Simulation summary

NbFeGa<sub>5</sub> (space group P4/mmm, tetragonal); PET-OMat-S (machine-learned potential); wavenumber of the lowest-lying optical phonon at the Brillouin zone centre (negative if imaginary): 86.84 cm-1
Mg<sub>3</sub>BN<sub>3</sub> (space group P4/mmm, tetragonal), (100)-plane biaxial strain: +1.5%; SOGGA11; wavenumber of the lowest-lying optical phonon at the Brillouin zone centre (negative if imaginary): 140.9 cm-1
CsSnPBr6 (space group P312); GGA-PBEsol; wavenumber of the lowest-lying optical phonon at the Brillouin zone centre (negative if imaginary): -48.28 cm-1
Sr<sub>2</sub>Rh<sub>4</sub>CuSb<sub>3</sub> (space group P-4m2, tetragonal); SevenNet-l3i5 (machine-learned potential); wavenumber of the lowest-lying optical phonon at the Brillouin zone centre (negative if imaginary): 47.55 cm-1
MoPd7 (space group P-6m2); HSE06; wavenumber of the lowest-lying optical phonon at the Brillouin zone centre (negative if imaginary): -31.16 cm-1
BaCu2S4 (space group I41/a); MACE-MPA-0 (machine-learned potential); wavenumber of the lowest-lying optical phonon at the Brillouin zone centre (negative if imaginary): 37.30 cm-1
Y<sub>3</sub>AlO<sub>6</sub> (space group R3, rhombohedral), P = 3 GPa; GGA-PBEsol; wavenumber of the lowest-lying optical phonon at the Brillouin zone centre (negative if imaginary): 162.8 cm-1; direction-averaged optical dielectric constant: 4.225; long-wavelength index of refraction (isotropic average): 2.055; birefringence Δn (n<sub>e</sub> − n<sub>o</sub>): -0.060
gray As, uniaxial [1-100] strain of -1%; vdW-DF3-opt2; wavenumber of the lowest-lying optical phonon at the Brillouin zone centre (negative if imaginary): 173.7 cm-1